Computed values

| Formula | Space group | System | Functional | Remark | Result |
|---|---|---|---|---|---|
| Zr₂NiPtGe₂ | P-4m2, #115 | 2/2 superlattice | DFT (PBE) | doubtful: it includes the strain energy of another functional's geometry | ΔE_f -0.84 eV atom⁻¹ |
| InGaNAs | Pmm2, #25 | - | PET-OMat-S (machine-learned potential) | - | cell volume per atom 19.5 Å3/atom |
| PtPdGe₂ | Pmc2₁, #26 | - | PET-OMAD-S (machine-learned potential) | - | K_0 146 GPa |
| SnS2 | - | sheet, two layers, parallel, S over a deeper S | PBE+D3(BJ) | - | interlayer binding energy E_b of the two sheets 0.305 J/m2 |
| TiTaSi₄ | F222, #22 | - | revPBE | - | theoretical band gap E_g 0.00 eV |
| TaInSeS | Pmm2, #25 | 3/3 superlattice | AM05 | - | ΔE_f -0.82 eV atom⁻¹ |
| ordered In₀.₅Ga₀.₅P₀.₅Sb₀.₅ | P3m1, #156 | - | DFT (PBEsol) | - | ρ 5.211 g/cm³; ⟨d_NN⟩ 2.525 Å; a-axis lattice constant 4.210 Å; c-axis lattice parameter 14.00 Å; mean Sb–neighbor distance (4 nearest neighbors) 2.681 Å |
| Be2YNbGe2 | P-3m1 | - | PET-OMAD-S (machine-learned potential) | - | cell volume per atom 15.2 Å3/atom |
| GeSSe | - | nanosheet, two monolayers in the same orientation, selenium above germanium | PBE+D3(BJ) | - | theoretical band gap E_g 0.00 eV |
| MnNi₃Al₂Zn₂ | P4mm, #99 | 2/2 superlattice | DFT (PBE) | doubtful: it includes the strain energy of another functional's geometry | ΔE_f -0.35 eV atom⁻¹ |
| NiBr₂ | - | nanosheet, 180°-twisted bilayer, Br-on-Br stacking | PBE+D3(BJ) | - | largest local magnetic moment (spin contribution) 1.369 Bohr magnetons; interlayer binding energy E_b of the two sheets 0.176 J/m2 |
| ordered Mo₀.₂₅W₀.₇₅ | R-3m, #166 | - | revTPSS | doubtful: it includes the strain energy of another functional's geometry | ΔE_f -0.01 eV atom⁻¹ |